Simulation summary

Crystal  Case  Method  Mean length of the Mo-Mo bonds anchoring it to the surface, before the kick [angstrom]  Mo–S bond length to the surface before the recoil [angstrom]  Initial Bader charge of the Mo recoil atom [e]  avg. Bader charge (bonded Mo neighbors, pre-kick) [e]  avg. Bader charge (bonded S neighbors, pre-kick) [e]
clean Mo(110) + 1.2 S/nm²  recoil ejection of Mo from the surface, 0 K, 0.84 nm² cell, Mo kicked outward along the normal, 10 Mo-Mo and 1 Mo-S bonds to the surface, 1.66 Å below the topmost atom  DFT (r2SCAN)  2.89  2.75  0.12  0.03  -0.83